Simulation summary

## gas-phase dissociation MoO2Cl2(OMe2) → MoO2Cl(OMe2) + Cl
r2SCAN-D4//ωB97X-D3(BJ) results
remark: not checked against measurements
ΔE_diss(0 K): 3.75 eV